DFT results

Q: What does ωB97M-V/C-PCM//B3LYP-D4 give for acid hydrolysis of the B-O bond in B(OH)2-OSi(OH)3 (a borosilicate glass cluster model) with H3O⁺ in aqueous solution (no further explicit waters, etchant at 1 mol/L, associative path) (remark: this method missed its lab check; the change with temperature is unreliable; with so few waters the separated reactants lie too high, so the etchant seems too reactive)?
A: The per-bond log10 TST rate (rate in s⁻¹) for 1 M etchant at T = 80 °C is 2.0 and the per-bond log10 TST rate (rate in s⁻¹) for 1 M etchant at T = 160 °C is 4.0.

Task: estimate the ωB97M-V/C-PCM//B3LYP-D4 result for the reaction of the OH⁻ anion with Sn(OH)3–OSn(OH)3 (model compound for SnO2) that cleaves the Sn–O linkage in water (1 M etchant, +2 explicit H2O, hydrolytic cleavage) (remark: this method missed its lab check; the change with temperature is unreliable; the metal has fewer neighbors than in many solids, so may react far more easily than its film; the metal may hold too few waters; ωB97M-V's barriers on metals are below measured ones; forms with a further bridge, which can be much lower, were left out).
Answer: per-bond log10 TST rate (rate in s⁻¹) for 1 M etchant at T = 80 °C 5.3

Q: What does r2SCAN-D4/SMD//B3LYP-D4 give for the aqueous cleavage of the Sn-O bond of Sn(OH)3-OIn(OH)2(H2O) (a cluster model of an oxide of In, Ga, Zn or Sn, such as IGZO or ITO) by water (hydrolysis in pure water, 3 additional explicit water molecules) (remark: this method missed its lab check; the change with temperature is unreliable; the metal has fewer neighbors than in many solids, so may react far more easily than its film; the metal may hold too few waters; ωB97M-V's barriers on metals are below measured ones; forms with a further bridge, which can be much lower, were left out)?
A: The decadic logarithm of the Eyring–Polanyi rate per bond in s⁻¹ at 80 °C in neat water is 5.4 and the decadic logarithm of the Eyring–Polanyi rate per bond in s⁻¹ at 160 °C in neat water is 6.7.

Q: What does PBE0-D3(BJ)/SMD//B3LYP-D4 give for the aqueous cleavage of the Ge-Ge bond of GeH2(GeH3)-GeH3 (a cluster model of germanium) by HF with HCl (3 further explicit waters, etchant at 1 mol/L, its parts already together, direct path with no adduct) (remark: this method missed its lab check; the change with temperature is unreliable; ωB97M-V's barriers for Ge and SiGe are far above those from measured etch rates)?
A: The base-10 logarithm of the per-bond Eyring rate in s⁻¹ at 80 °C and a pre-associated etchant concentration of 1 mol L⁻¹ is -12.2.

Q: What does r2SCAN-D4/SMD//B3LYP-D4 give for the Ge–H oxidation reaction between the germanium model cluster GeH(GeH3)2-H and H2O2 in water (+2 explicit H2O, 1 M etchant, 1-step oxidation) (remark: this method missed its lab check; the change with temperature is unreliable; B3LYP-D4 and ωB97M-V disagree, so the saddle may be misplaced; ωB97M-V's barriers for Ge and SiGe are far above those from measured etch rates)?
A: The per-bond log10 TST rate (rate in s⁻¹) for 1 M etchant at T = 80 °C is -1.1.

Task: estimate the PBE0-D3(BJ)/SMD//B3LYP-D4 result for Ta2O5 etching in water (cluster TaO(OH)2-OTaO(OH)2, Ta-O bond broken by 2 HF) (explicit solvation by 3 extra waters, 1 molar etchant in preassociated form, bond from metal to entering group formed first) (remark: this method missed its lab check; the change with temperature is unreliable; the metal has fewer neighbors than in many solids, so may react far more easily than its film; the metal may hold too few waters; ωB97M-V's barriers on metals are below measured ones; forms with a further bridge, which can be much lower, were left out).
Answer: base-10 logarithm of the per-bond Eyring rate in s⁻¹ at 80 °C and a pre-associated etchant concentration of 1 mol L⁻¹ 2.6

Q: What does PBE0-D3(BJ)/SMD//B3LYP-D4 give for the aqueous cleavage of the Si-N bond of Si(NH2)(OH)2-NH2 (a cluster model of silicon nitride) by water (3 further explicit waters, in pure water, associative path) (remark: this method missed its lab check; the change with temperature is unreliable; ωB97M-V's Si-N barriers are far below those from measured etch rates)?
A: The decadic logarithm of the Eyring–Polanyi rate per bond in s⁻¹ at 80 °C in neat water is 3.8 and the decadic logarithm of the Eyring–Polanyi rate per bond in s⁻¹ at 160 °C in neat water is 3.8.

Task: estimate the ωB97M-V/C-PCM//B3LYP-D4 result for the aqueous cleavage of the Si-N bond of Si(NH2)2-NH in the ring Si(NH2)2NH(SiH2NH)2 (a cluster model of silicon nitride) by F⁻ (associative pathway, 3 additional explicit waters, etchant concentration 1 mol/L) (remark: this method missed its lab check; the change with temperature is unreliable; ωB97M-V's Si-N barriers are far below those from measured etch rates).
Answer: per-bond log10 TST rate (rate in s⁻¹) for 1 M etchant at T = 80 °C -1.4

Q: What does PBE0-D3(BJ)/SMD//B3LYP-D4 give for the aqueous cleavage of the Si-Si bond of Si(OH)-Si across the dimer of a nine-atom cage cut from Si(100) and capped with H (a cluster model of silicon) by F⁻ (associative pathway, 3 additional explicit waters, etchant concentration 1 mol/L) (remark: this method missed its lab check; the change with temperature is unreliable)?
A: The per-bond log10 TST rate (rate in s⁻¹) for 1 M etchant at T = 80 °C is -0.1.

Q: What does ωB97M-V/C-PCM//B3LYP-D4 give for the aqueous cleavage of the Si-N bond of Si(NH2)3-N(SiH3)2 (a cluster model of silicon nitride) by acetic acid (3 further explicit waters, etchant at 1 mol/L, associative path) (remark: this method missed its lab check; the change with temperature is unreliable; probably overstates the barrier, as another protonated group would leave first; ωB97M-V's Si-N barriers are far below those from measured etch rates)?
A: The per-bond log10 TST rate (rate in s⁻¹) for 1 M etchant at T = 80 °C is -1.7.

Q: What does ωB97M-V/C-PCM//B3LYP-D4 give for the aqueous cleavage of the Si-C bond of Si(OH)3-CH2OH (a cluster model of a low-k film, as made or after a plasma) by OH⁻ (associative pathway, 3 additional explicit waters, etchant concentration 1 mol/L) (remark: this method missed its lab check; the change with temperature is unreliable)?
A: The per-bond log10 TST rate (rate in s⁻¹) for 1 M etchant at T = 80 °C is -2.8.

Q: What does ωB97M-V/C-PCM//B3LYP-D4 give for the reaction of the OH⁻ anion with Si(OH)2F–OSi(OH)3 (model compound for SiO2) that cleaves the Si–O linkage in water (associative pathway, 4 additional explicit waters, etchant concentration 1 mol/L) (remark: this method missed its lab check; the change with temperature is unreliable)?
A: The per-bond log10 TST rate (rate in s⁻¹) for 1 M etchant at T = 80 °C is 6.1.